First-principles data

[HSE06 hybrid DFT] N_O in orthorhombic Hf₀.₅Zr₀.₅O₂ between TiN(111) electrodes with 5.6 extra O per nm², 1.5 Å from the outermost atomic plane of the electrode at interface 1, coordinated by 2 Hf and 3 Ti, 6.3×10¹³ cm⁻² (remark: one site in one model; run without spin; only its sign was checked against measurements): shift of the metal/oxide barrier for electrons (positive toward higher effective work function) = 0.12 eV
[DFT (PBEsol)] La-for-Hf substitution in a monoclinic HfO₂(010) stack with TiN(001) electrodes on both sides, z = 2.8 Å from the electrode's outer plane, interface 1, 7 O coordination, 9.4×10¹³ cm⁻² (remark: one site in one model; only its sign was checked against measurements): shift of the metal/oxide barrier for electrons (positive toward higher effective work function) = 0.21 eV
[r2SCAN meta-GGA] F on O's site in a stack of orthorhombic Hf0.5Zr0.5O2 between W(001) electrodes with 6.0 more O per nm², 2.4 Å from the electrode's outer plane at interface 1, at a site bonded to 1 W + 2 Zr, 7.5×10¹³ per cm² (remark: one site in one model; only its sign was checked against measurements): shift of the metal/oxide barrier for electrons (positive toward higher effective work function) = -0.08 eV
[DFT (PBEsol)] F_i in an m-HfO₂(001) stack with Ti₃AlC(001) electrodes on both sides, N = 7.5×10¹³ cm⁻², 2.0 Å from the electrode's outermost plane at interface 1 (remark: one site in one model; the oxide holds a little charge at the Fermi level; only its sign was checked against measurements): shift of the metal/oxide barrier for electrons (positive toward higher effective work function) = 0.02 eV
[HSE06 hybrid DFT] O in place of N in the a-HfO₂ stack between TaN(001) electrodes, with an added 4.8 O/nm², located in the electrode at a distance of 4.4 Å from interface #1, CN = 6 (Ta), areal concentration 8.0×10¹³ cm⁻² (remark: one site in one model; only its sign was checked against measurements): shift of the metal/oxide barrier for electrons (positive toward higher effective work function) = 0.01 eV
[DFT (PBEsol)] interstitial hydrogen in a stack of amorphous HfO₂ sandwiched between Pt(111) electrodes, N = 9.9×10¹³ cm⁻², inside the electrode at 3.0 Å from interface 1 (remark: one site in one model; only its sign was checked against measurements): shift of the metal/oxide barrier for electrons (positive toward higher effective work function) = 0.02 eV
[HSE06 hybrid DFT] N-for-O substitution in a monoclinic ZrO₂(010) stack with TiN(001) electrodes on both sides, 3.4 Å from the electrode's outer plane at interface 1, in the monoclinic ZrO2, at a site bonded to 1 Ti + 2 Zr, 9.2×10¹³ per cm² (remark: one site in one model; the defect moves or rebonds away from this site; another form of the defect shifts it differently; includes a wider rearrangement of the stack; only its sign was checked against measurements): shift of the metal/oxide barrier for electrons (positive toward higher effective work function) = 0.39 eV
[LAK] interstitial H in a stack of monoclinic HfO2(010) between W(110) electrodes with 5.6 more O per nm², N = 9.4×10¹³ cm⁻², 1.3 Å from the electrode's outermost plane at interface 1 (remark: one site in one model; only its sign was checked against measurements): shift of the metal/oxide barrier for electrons (positive toward higher effective work function) = -0.02 eV
[LAK] Si in place of Al in the a-Al₂O₃ stack between TiN(001) electrodes, with an added 5.2 O/nm², 2.2 Å from the outermost atomic plane of the electrode at interface 1, coordinated by 1 N and 5 O, 8.6×10¹³ cm⁻² (remark: one site in one model; only its sign was checked against measurements): shift of the metal/oxide barrier for electrons (positive toward higher effective work function) = -0.16 eV
[r2SCAN meta-GGA] interstitial H in a stack of monoclinic HfO2(010) between Mo(110) electrodes with 5.6 more O per nm², N = 9.4×10¹³ cm⁻², 1.6 Å from the electrode's outermost plane at interface 1 (remark: one site in one model; only its sign was checked against measurements): shift of the metal/oxide barrier for electrons (positive toward higher effective work function) = 0.14 eV
[HSE06 hybrid DFT] Nb-substituted Si site in an a-SiO₂ stack with Ru(0001) electrodes on both sides and 1.1 more O per square nanometre, z = 2.5 Å from the electrode's outer plane, interface 1, 4 O coordination, 10.5×10¹³ cm⁻² (remark: one site in one model; run without spin; only its sign was checked against measurements): shift of the metal/oxide barrier for electrons (positive toward higher effective work function) = -0.23 eV
[r2SCAN meta-GGA] Mg-substituted Al site in an a-Al₂O₃ stack with Mo(110) electrodes on both sides and 6.2 more O per square nanometre, z = 2.5 Å from the electrode's outer plane, interface 1, 5 O coordination, 8.9×10¹³ cm⁻² (remark: one site in one model; only its sign was checked against measurements): shift of the metal/oxide barrier for electrons (positive toward higher effective work function) = 0.33 eV